Task: estimate the LDA result for hexagonal Al-Cu compound AlCu (P-6m2).
Answer: E_form -0.11 eV per atom
Measurements on AlCu (C2/m) find a formation enthalpy of -9.8 kcal/mol (298 K).

Q: What does PET-OMAD-S (machine-learned potential) give for Ga3AlAs4 (R3m)?
A: The E_form is -0.34 eV per atom.

Q: What does PBE give for cubic Al₄NiCo₃Mn₄Si₄ (P-43m)?
A: The E_form is -0.43 eV per atom.

Task: estimate the LDA result for orthorhombic HgCd₂STe₂ (Imm2).
Answer: E_form -0.34 eV per atom

Task: estimate the PW91 result for TiSnSe4 (P-3m1) (remark: doubtful: it includes the strain energy of another functional's geometry).
Answer: E_form -0.68 eV per atom

Task: estimate the PBE result for Zn10S6Te3Se (P1) (remark: doubtful: it includes the strain energy of another functional's geometry).
Answer: E_form -0.65 eV per atom

Q: What does PET-MAD-S 1.6 (machine-learned potential) give for SnGe (R-3m)?
A: The E_form is 0.02 eV per atom.

Task: estimate the MACE-MPA-0 (machine-learned potential) result for Ti5Nb2C3N4 (R3m).
Answer: E_form -1.22 eV per atom

Task: estimate the PET-OMat-S+D3(BJ) (machine-learned potential) result for orthorhombic potassium sodium chloride K₃Na₂Cl₅ (Immm).
Answer: E_form -2.15 eV per atom

Task: estimate the vdW-DF-C09 result for hexagonal antiperovskite Ba₃NSb (P6₃/mmc).
Answer: E_form -1.20 eV per atom

Q: What does PBEsol+D3 give for In2Ga2STe3 (P3m1)?
A: The E_form is -0.36 eV per atom.

Q: What does SevenNet-0 (machine-learned potential) give for Ru9Hg3BC2 (P-3m1)?
A: The E_form is 0.38 eV per atom.

Task: estimate the PET-MAD-S 1.6 (machine-learned potential) result for a sheet of Ge2PbC3 (P3m1) (1 layer) (remark: doubtful: it includes the strain energy of another functional's geometry).
Answer: E_form 0.98 eV per atom

Task: estimate the PBE result for orthorhombic Ti₄Hf₂SiGeO₁₆ (I222).
Answer: E_form -2.90 eV per atom

Task: estimate the r2SCAN result for SnGeSi6O16 (C2).
Answer: E_form -2.65 eV per atom

Q: What does PBE+D3(BJ) give for triclinic W₅Nb₃Se₈S₈ (P1)?
A: The E_form is -0.85 eV per atom.